According to r2SCAN, the 17 non-hydroxyl O atoms (those within 4 Å of the defect) at an O vacancy holding two H (charge +2; as one H on metal and a hydroxyl; the missing O was bonded to 2 In and 1 Zn; nearest metals In at 1.9 Å, Zn at 2.3 Å, In at 2.6 Å, Ga at 2.9 Å and Ga at 3.3 Å) in amorphous In-Ga-Zn oxide (In:Ga:Zn = 3:2:1) (remark: not checked against measurements; a learned potential made the glass; without the cell's charged background, about 0.2 eV higher per unit of positive charge) has a mean initial-state O 1s core-level shift (CLS) in binding energy vs. the same atoms without the defect of 0.25 eV.